ωB97M-V/SMD//B3LYP-D4 predicts that third intermediate, H3PO4(aq) cleavage of Al-P in AlCl2(H2O)-PH2 (cluster model of AlP) (3 further explicit waters, etchant at 1 mol/L, a path on which the metal first binds the new group; at this point: with the bond whole and a new group other than water on the metal) has a Al-P Wiberg bond order (bond to the leaving group) of 0.48, an intrinsic atomic orbital charge on the central Al of 1.09 e and an intrinsic atomic orbital charge on the leaving P of 0.23 e.
ωB97M-V/SMD//B3LYP-D4 gives first intermediate, Al-P oxidation of AlCl2(H2O)-PH2 (AlP cluster) by H2O2, aq. (3 further explicit waters, etchant at 1 mol/L, multistep oxidation; at this point: with the bond whole and no new group other than water on the metal) a Al-P Wiberg bond order (bond to the leaving group) of 0.43, an intrinsic atomic orbital charge on the central Al of 1.11 e and an intrinsic atomic orbital charge on the leaving P of 0.22 e.